Simulation summary

Calculations on randomly distributed Ta vacancies in TaN (P6̄m2, no. 187) (5.9 per 100 lattice sites, or 12% of the Ta sites) with DFT (PBEsol) yield a typical Ta–Ta NN distance of 2.82 Å, a typical separation of Ta from its nearest N neighbour of 2.12 Å and a typical N–N NN distance of 2.75 Å.

With DFT (PBEsol), we obtain for randomly distributed Si vacancies in TaSi₂ (P6₂22, no. 180) (5.8 per 100 lattice sites, or 9% of the Si sites) a typical Ta–Ta NN distance of 3.18 Å, a typical separation of Ta from its nearest Si neighbour of 2.58 Å and a typical Si–Si NN distance of 2.54 Å.